Crystal; Space group; Theory; Remark; Result
triclinic Ag3Cu3P2S8; #1; HSE06; -; net magnetic moment μ 0.00 μB per atom
cubic Be3Al2Ge3As8; #217; PBEsol; -; enthalpy of formation -0.18 eV/atom
tetragonal InAlTe2; #140; r²SCAN+rVV10; -; enthalpy of formation -0.45 eV/atom
monoclinic AgPd7O12; #10; r2SCAN; the magnetic order is undecided; "largest atomic magnetic moment 0.22 Bohr magnetons; net magnetization 0.01 T; magnitude of the spin polarisation P at the Fermi energy 8 %; energy of the lowest non-ferromagnetic order relative to the ferromagnetic state 0.0 meV per magnetic atom"
Na2HfNbSi2O8(PO4); Cc; HSE06; -; "theoretical minimum direct band gap 4.60 eV; theoretical band-gap energy (incl. SOC) 4.57 eV"
CuV2O6; Pbcn; r2SCAN; -; net magnetic moment μ 0.00 μB per atom
cubic As2S9; #199; rev-vdW-DF2; -; net magnetic moment μ 0.00 μB per atom
monoclinic RbKSnO3; #15; the study of doping limits (r²SCAN, against HSE06's band edges); -; "n-type doping limit below the CBM -0.27 eV; E_pin(p-type) − E_VBM 0.65 eV"